Computed values

| crystal | symmetry | case | theory | remark | result |
|---|---|---|---|---|---|
| Sr2Mg5In3 | P-4m2 | neutral Mg vacancy (site 4 of 4), 30-atom cell | DFT-r2SCAN | - | mean outward shift of the defect site's first shell of neighbours -0.108 Å; largest shift of a host atom 0.201 Å |
| InSbO3(11-20) | R3m | 5.9-Å-thick slab | DFT-r2SCAN | doubtful: the cells may differ in a second way, such as a distortion that only some of them made, so their differences needn't come from the stated change | ionization potential 6.8 eV |
| ZnAgSc4(110) | P4/mmm | 6.9-Å-thick slab | r2SCAN+rVV10 | - | density of states within about 0.2 eV of the Fermi level 1.290 states/eV per atom |
| CoMnTiGe(110) | F-43m | 4.1-Å-thick slab | PBEsol+SOC | doubtful | largest spin moment on one atom 2.117 μB; largest orbital moment on one atom, in size 0.026 μB |
| BaSrCuGe | R3m | (11-20) surface, 6.5 Å film | DFT-r2SCAN | - | work function 2.6 eV |
| 2H-NbSe2 | - | chromium-on-niobium substitution (Cr_Nb), sublattice concentration 1/8 | r2SCAN+rVV10 | doubtful: the cells may be in different spin or electronic states, so their differences needn't come from the stated change | density of states within about 0.4 eV of the Fermi level 0.333 states/eV per atom; spin polarisation near the Fermi level -40.47 %; net spin moment of the cell 6.228 μB |
| Ge4SeTe3(110) | P2/c | 10.4-Å-thick slab | DFT-HSE06 | doubtful: the cells may differ in a second way, such as a distortion that only some of them made, so their differences needn't come from the stated change | theoretical smallest direct gap 1.296 eV |
| Ca2MgAl3 | R-3m | In substituting for Al, 1 in 24 | DFT-r2SCAN | - | lattice constant a 5.793 Å; lattice constant c 14.07 Å; mean distance from the doped site to its 6 nearest neighbours 2.959 Å; change in volume per atom 0.667 % |
| VHfO4(010) | P2/c | 15.3-Å-thick slab | DFT-PBEsol | - | work function 5.0 eV |
| InTi5(010) | Cmmm | 12.5-Å-thick slab | DFT-HSE06 | - | theoretical band gap 0.0 eV |
| tetragonal Fe2B | I4/mcm | oxygen-on-boron substitution (O_B), with 25% oxygen | rSCAN | - | density of states within about 0.4 eV of the Fermi level 0.509 states/eV per atom; spin polarisation near the Fermi level -36.96 %; net spin moment of the cell 20.73 μB; largest spin moment on one atom 2.660 μB |
| Cu3Au | P63/mmc | silver-on-copper substitution (Ag_Cu), sublattice concentration 1/18 | DFT-r2SCAN | - | substitution energy 0.4 eV |
| Ti3NbSi3Ge | Pm | neutral missing silicon atom (v_Si) (site 2 of 3), 32 atoms/cell | SG4 | - | density of states within about 0.4 eV of the Fermi level 0.667 states/eV per atom |
| Sn2MnO2Cl2 | - | tellurium-on-chlorine substitution (Te_Cl) in a sheet, sublattice concentration 1/10 | DFT-HSE06 | not the ground state | theoretical gap between filled and empty levels 0.544 eV; net spin moment of the cell 24 μB; largest spin moment on one atom 4.557 μB |
| NiTi2As(010) | P21/m | 7.1-Å-thick slab | SG4 | doubtful: it includes the strain energy of another functional's geometry | surface energy 2.2 J/m2 |
| Rb2PoBr6 | Fm-3m | - | DFT-r2SCAN | - | formation energy -1.4 eV/atom |
| ZrOTe | P4/nmm | nanosheet, 2-layer | DFT (LDA) | - | theoretical smallest direct gap 0.848 eV |
| Au5Pd5Mg2 | C2/m | neutral missing magnesium atom (v_Mg), 36 atoms/cell | DFT-PBEsol | - | density of states within about 0.4 eV of the Fermi level 0.469 states/eV per atom |
| SnLiRbBrCl5 | P1 | - | AM05 | - | formation energy -1.4 eV/atom |
| Y3MoC3 | Cmcm | - | DFT-r2SCAN | - | lattice constant a 8.826 Å; lattice constant b 10.57 Å; lattice constant c 5.155 Å |
| TiMo4S8Se2 | - | neutral Ti-on-Mo antisite (site 2 of 4) in a sheet, 30-atom cell | DFT-PBEsol | doubtful | work function 5.5 eV |
| Pb5S2I6 | C2/m | nanosheet, 2-layer | rVV10 | - | ionization potential 6.0 eV |
| Mo4WTa(100) | Cmmm | 8.9-Å-thick slab | DFT-r2SCAN | - | work function 4.7 eV |
| Au2Pd9Mn | P4/mmm | silver-on-gold substitution (Ag_Au), sublattice concentration 1/4 | WC | doubtful: it includes the strain energy of another functional's geometry | substitution energy 0.1 eV |